{"formula": "4H-carborundum", "sg": "P63mc, hexagonal", "case": "P at the Si position paired with N in an interstitial position, 4H polytype, charge +1, spin 1/2, on the quasi-cubic site of Si, about C1 symmetry, nucleus: Si with 1 N at 1.72 Å and 3 C at 1.84 to 1.91 Å, 2.53 Å from the atom with the most spin, mean of 2 alike", "xc": "HSE", "site spin magnetisation (Voronoi-cell integration) [electrons]": 0.024, "site-projected net spin of s character (PAW sphere) [electrons]": 0.008, "spin-up minus spin-down p occupation in the atom's PAW sphere [electrons]": 0.011, "d-projected spin magnetization within the atom's PAW sphere [electrons]": 0.007}